First-principles data

Q: What does r2SCAN give for Cu at the Σ3 (111) symmetric tilt boundary about [1-10] in bcc Mo (replacing Mo, 5.82 solute atoms per nm²)?
A: The closest Cu-Mo approach is 2.37 angstrom, the Bader charge qB of the Cu impurity is -0.64 e and the additional expansion perpendicular to the boundary plane vs. the clean boundary is -0.32 angstrom.